First-principles data

compound & system & method & remark & fraction of the band's vibrational character from the assigned motion [%] \\
\hline
β-Si3N4(0001) surface terminated with 6.0 NH2 and 6.0 NH per nm² & band of the wag of NH2 bonded to Hf and Si (mixed with the twist of NH2 bonded to Hf and Si; the highest in wavenumber of 4 such; one mode per cell) at the reacting site after the step N-H* + HfI4 → N-HfI3* + HI, slab model with a cell area of 1.5 nm² & r²SCAN+rVV10 & the product may have lower forms & 53 \\
a-InGaZnO4 surface at a coverage of 6.9 OH/nm² & band of the wag of CH2 bonded to C and Zn (mixed with the rock of CH3 bonded to C; one mode per cell) at the reacting site after the step O-H* + ZnEt2 → O-ZnEt* + C2H6, slab model with a cell area of 1.2 nm² & r²SCAN+rVV10 & one small patch, and a learned potential made the glass; noisy force constants; the product may have lower forms & 51 \\
pristine Mo(110) & band of the antisymmetric deformation of CH3 bonded to three Mo (mixed with the umbrella of CH3 bonded to three Mo; the lower in wavenumber of 2 such; one mode per cell) at the reacting site after the step AlMe2(OiPr) → AlMe(OiPr)* + Me*, slab model with a cell area of 1.1 nm² & r²SCAN+rVV10 & the product may have lower forms & 76 \\